Calculated properties

O6SeW (P4/mmm), at 3 gigapascals by PBE => volume 13.0 Å³ per atom
Pt2SSe3 (Pm), Pm-type order, 33% pairs of dissimilar atoms by rVV10 (remark: doubtful: it includes the strain energy of another functional's geometry) => energy relative to the P2/m order 2.209 meV/atom
Na2O3Pt (Fddd), -3% (001) biaxial strain by LDA (VWN) => calculated smallest direct gap 1.584 eV
Al4BInN6 (Cm) by MACE-MPA-0 (machine-learned potential) (remark: without LO-TO splitting) => highest zone-center phonon frequency 871 cm⁻¹
O4PaY (I41/amd), +3% (001) biaxial strain by PBEsol => volume 13.2 Å³ per atom
FePtSr (Imma), uniaxial strain ∥ [100]: -1.2% by PBEsol => lattice constant a 5.081 Å, lattice constant b 5.687 Å, lattice constant c 7.680 Å, density 10.13 g/cm³, mean distance to the nearest neighbour 2.770 Å, shortest distance from Sr to its first shell of neighbours 3.064 Å
TlGaTi2S6 (Pmm2), +1.6% biaxial strain in the (001) plane by LDA => energy relative to the unstrained cell 3.643 meV/atom, mean in-plane stress, positive in tension 1.726 GPa
Mo2Se2Te6WZr (Pm), at 8 gigapascals by rev-vdW-DF2 => volume 21.9 Å³ per atom